First-principles data

compound, system, functional, remark, result
the reaction Al(N(CH3)2)2F* → Al(N(CH3)2)F* + N(CH3)2* on Al-terminated RuAl(100), -, RPBE//rev-vdW-DF2, -, transition-state energy relative to the adsorbed reactant 1.16 eV; TS energy vs. gas-phase reactant -0.77 eV
decomposition of adsorbed Al(CH₃)Br to adsorbed AlBr and adsorbed CH₃ on the Mo(111) surface, -, r²SCAN+rVV10//rev-vdW-DF2, the same calculation in rev-vdW-DF2 missed its lab check, transition-state energy relative to the adsorbed reactant 0.50 eV
IrCl(CO)₂* ⟶ Ir(CO)₂* + Cl* at the Si-terminated (011) facet of IrSi (lattice constants b < a < c), -, RPBE//rev-vdW-DF2, -, transition-state energy relative to the adsorbed reactant 0.73 eV
decomposition of adsorbed CH₃CH to adsorbed CH₃ and adsorbed CH on the Ni(111) surface, -, RPBE//rev-vdW-DF2, -, transition-state energy relative to the adsorbed reactant 1.02 eV
SiHF₃(ads) → SiHF₂(ads) + F(ads) on Si-terminated Mo₃Si(110), -, RPBE//rev-vdW-DF2, -, transition-state energy relative to the adsorbed reactant 0.69 eV; TS energy vs. gas-phase reactant 0.56 eV
bond scission of adsorbed CHCHCHCH that gives CHCHCHC* and H* on ruthenium (0001), -, optB88-vdW//rev-vdW-DF2, the same calculation in rev-vdW-DF2 missed its lab check, transition-state energy relative to the adsorbed reactant 0.26 eV
SiH₃N(CH₃)₂ dissociation into N(CH₃)₂ and SiH₃ on the Si-terminated (011) surface of PtSi (lattice axes b < a < c), -, optB88-vdW//rev-vdW-DF2, the same calculation in rev-vdW-DF2 missed its lab check, transition-state energy relative to the adsorbed reactant 0.52 eV; TS energy vs. gas-phase reactant -0.91 eV
the reaction SiI2N(C(CH3)(NCH3))(CH3)* → SiIN(C(CH3)(NCH3))(CH3)* + I* on Ni-terminated δ-Ni2Si(100) (axes b < a < c), -, RPBE//rev-vdW-DF2, -, transition-state energy relative to the adsorbed reactant 0.11 eV
reaction Al(CH3CH(CH3)O)(N(CH3)2)2* → Al(N(CH3)2)2* + CH3CH(CH3)O* on Al-terminated Al3Ti(110), -, rev-vdW-DF2, this method missed its lab check, transition-state energy relative to the adsorbed reactant 0.68 eV; TS energy vs. gas-phase reactant -2.34 eV
reaction CuO(cod)* → Cu(cod)* + O* on Cu(111), "cod: 1,5-cyclooctadiene", RPBE//rev-vdW-DF2, the saddle has no imaginary mode on a rigid slab; the top lies below the separated reactants or products, transition-state energy relative to the adsorbed reactant 0.05 eV
reaction SiH3OC(CH3)(CHC(CH3)(O))* → acac* + SiH3* on Sc/Si-terminated ScSi(010) (axes c < a < b), acac: acetylacetonate, r²SCAN+rVV10//rev-vdW-DF2, "the same calculation in rev-vdW-DF2 missed its lab check; the program warned about an electronic state; a lower, chelated state may have been missed; it probably has a faster way to split", transition-state energy relative to the adsorbed reactant 0.27 eV
CH₃CHC* → CH₂CHC* + H* step on ruthenium/silicon-terminated CsCl-type RuSi(110), -, r²SCAN+rVV10//rev-vdW-DF2, the same calculation in rev-vdW-DF2 missed its lab check, transition-state energy relative to the adsorbed reactant 1.52 eV
bond scission of adsorbed CH₃NH that gives CH₃N* and H* on iridium (111), -, optB88-vdW//rev-vdW-DF2, the same calculation in rev-vdW-DF2 missed its lab check, transition-state energy relative to the adsorbed reactant 0.96 eV
reaction cyclo[CH2CH2CH2CHCH]* → cyclo[CH2CH2CHCHCH]* + H* on Si-terminated C49-TiSi2(021) (axes a < c < b), -, RPBE//rev-vdW-DF2, -, transition-state energy relative to the adsorbed reactant 1.30 eV; TS energy vs. gas-phase reactant 1.05 eV
reaction TiCpCl3* → Ti(cyclo[CCHCHCHCH])Cl3* + H* on Si-terminated TiSi(210) (axes b < c < a), -, optB88-vdW//rev-vdW-DF2, "the same calculation in rev-vdW-DF2 missed its lab check; the barrier may be too low, as DFT didn't follow the whole path", transition-state energy relative to the adsorbed reactant 1.18 eV; TS energy vs. gas-phase reactant -0.98 eV
the reaction Al(CH3CH(CH2)CH3)2(acac)* → Al(CH3CH(CH2)CH3)(acac)* + CH3CH(CH2)CH3* on Al-terminated θ-CuAl2(001), acac: acetylacetonate, optB88-vdW//rev-vdW-DF2, the same calculation in rev-vdW-DF2 missed its lab check; the saddle has no imaginary mode on a rigid slab, transition-state energy relative to the adsorbed reactant 0.73 eV; TS energy vs. gas-phase reactant -1.57 eV